First-principles data

When CsCuCdS2 [Cmme] is calculated with HSE06, the formation energy per atom is -0.86 eV atom⁻¹.